DFT results

PBEsol gives a (100) slab of Hf2N2Se (Immm, no. 71) (d_slab = 12.4 Å) a CBM depth below vacuum of 3.38 eV.
WC predicts that S substituting for I (site 1 of 2) in a sheet of ZrI2 (1 in 24) (remark: doubtful) has a CBM depth below vacuum of 3.57 eV.
LDA predicts that a two-dimensional (2D) nanosheet of manganous bromide (P6_3mc, no. 186) (3-layer slab) has a CBM depth below vacuum of 4.92 eV.
HSE06 predicts that a (001) slab of SrH4N2 (I4_1/amd, no. 141) (d_slab = 13.6 Å) has a CBM depth below vacuum of 1.39 eV.